Computed values

otherwise H-covered Si(001)-2×1, band of the Ge-H stretch of GeH bonded to Ge and two Si (one mode per cell) at the reacting site after the step GeH4(g) → GeH3* + H* (at the two atoms of one dimer (bare Ge and bare Ge)), 2.4 nm² cell; r²SCAN+rVV10 (remark: the product may have lower forms); harmonic wavenumber: 2063 cm-1; anharmonic wavenumber (Morse estimate): 1982 cm-1; harmonic wavenumber with D in place of H: 1469 cm-1
amorphous multicomponent oxide with In, Ga and Zn cations in a mole ratio of 2:1:1, O atom (bonded to 3 In and 1 Ga; 3.99 Å from the defect) at interstitial H (charge -1; as a hydroxyl; nearest metals Zn at 2.5 Å, Zn at 2.6 Å, Ga at 2.7 Å, In at 2.8 Å and Ga at 3.0 Å); HSE06 on r²SCAN geometries (remark: such values missed their lab check; a learned potential made the glass; the structure isn't a minimum in HSE06; metals trap two of the electrons, and in HSE06 such forms are almost never as stable as charge +1; includes a lasting rearrangement of the glass); quadrupole coupling C_Q of ¹⁷O: 4.66 MHz